* tetragonal ScInN2 in P4/mmm, no. 123: DFT (r2SCAN) shear modulus (Hill average) 126.5 GPa, Young's modulus (Hill average) 313.1 GPa, energy of mixing from InN and ScN in the Fm-3m structure 60.60 meV/atom, Poisson's ratio (Hill average) 0.237, longitudinal speed of sound in a polycrystal 7.557 km/s, transverse speed of sound in a polycrystal 4.435 km/s
* rhombohedral ReRu (11-20) surface in R-3m, no. 166, film thickness 6.8 Å: DFT (PBEsol) surface energy 3.37 J/m²
* Pt2Mo-type VNi2 in Immm, (010) surface, 7.0 Å film: DFT (r2SCAN) work function 4.51 eV
* monoclinic InAl2AsSb2 in Cm, no. 8: DFT (r2SCAN) calculated band gap 0.97 eV
* triclinic InGa2Al3As4P2 in P1, no. 1: DFT (PBE) (remark: doubtful: it includes the strain energy of another functional's geometry) energy of mixing from InGa2Al3As6 and InGa2Al3P6 in the P1 structure 9.562 meV/atom
* B4N2PAs in P3m1, (11-20) surface, 7.4 Å film: DFT (r2SCAN) (remark: doubtful: it includes the strain energy of another functional's geometry) surface energy -0.54 J/m²
* antimonselite (Sb2Se3), sheet, layer count 1: PET-OMat-S+D3(BJ) (machine-learned potential) cleavage energy 0.53 J/m²
* monoclinic Ga3AsSb2 in Pm, no. 6, substitutional Ti impurity at the Ga site (Ti_Ga) (site 3 of 6), 1/12 substitution: MACE-MPA-0 (machine-learned potential) substitution energy 1.18 eV
* CoNiSi2 in Pmn21: DFT (LDA) formation energy -0.63 eV per atom
* monoclinic Sb4SeTe5 in C2/m, no. 12: PET-OMat-S+D3(BJ) (machine-learned potential) volume 30.8 Å³ per atom
* orthorhombic BiSeI in Pnma, no. 62, substitutional Pb impurity at the Bi site (Pb_Bi), 1/8 substitution: DFT (LDA) (remark: doubtful) net spin moment of the cell 0.001 μB, largest spin moment on one atom 0.000 μB
* Al3In in I4/mmm, (100) surface, 4.2 Å film: DFT (LDA) calculated band gap 0.00 eV
* AuCd in P-6m2, (11-20) surface, 9.1 Å film: PBE+D3 density of states within about 0.2 eV of the Fermi level 0.323 states/eV per atom
* monoclinic TaSnS3Se in Pm, no. 6, sheet, 2L: PBE+D3(BJ) cleavage energy 0.42 J/m²
* MoTe4Br in P-1, sheet, 2 layers: r2SCAN+D3(BJ) mean distance to the nearest neighbour 2.756 Å, height between the outermost atoms 11.19 Å, mean spacing of the layers 6.656 Å
* rhombohedral CdZnO2 (11-20) surface in R3m, no. 160, film thickness 5.0 Å: DFT (PBE) electron affinity 4.56 eV